Calculated properties

compound; symmetry; case; functional; remark; result
TiMo3S2Se6; Cm; Bi substituting for S (next to 1 Mo and 2 Ti), 1 in 4; r2SCAN+D3(BJ)-ATM; -; electronic DOS in a window of about ±0.4 eV centered on the Fermi energy 0.290 states/eV per atom
monoclinic AgGeSeS2; C2/m; freestanding sheet, 2 layers; r2SCAN+D3(BJ); -; calculated energy band gap 0.00 eV
Ir2Co4Pt; Imm2; (100) surface, 3.9 Å film; GGA-PBEsol; -; calculated energy band gap 0.00 eV
rhombohedral CdMgSTe(11-20) slab; R3m; 6.5 Å film; r2SCAN+D3(BJ)-ATM; -; electron affinity (EA) 3.44 eV
triclinic Sn2CdPb3Se6; P1; Li(Pb) center (site 1 of 3), 1 in 6; HSE; -; "calculated largest spacing between adjacent energy levels near the Fermi level 0.651 eV; calculated electronic gap between occupied and empty levels 0.000 eV"
D03 Mn3Si; -; Pt(Si) center, 1 in 8; r²SCAN; doubtful: the cells may be in different spin or electronic states, so their differences needn't come from the stated change; substitution energy -2.14 eV
orthorhombic IrLa3O7; Cmcm; Rh(Ir) center, 1 in 4; r²SCAN; -; substitution energy 0.18 eV
IrPTe; Pbca; (001) surface, 6.1 Å film; HSE; -; calculated energy band gap 1.53 eV